1T-hafnium(IV) selenide (P-3m1) (at 4 GPa) was studied in r²SCAN+rVV10, where its cell volume per atom equals 23 Å3/atom.